DFT results

| Formula | Symmetry | Functional | Result |
|---|---|---|---|
| MgAmSi2O6 | C2/c | r2SCAN | enthalpy of formation -3.05 eV atom⁻¹ |
| InPdPr | P-62m, No. 189 | r2SCAN | reflectance at 450 nm 45 %; reflectance at 550 nm 53 %; reflectance at 633 nm 50 %; reflectance at 650 nm 51 % |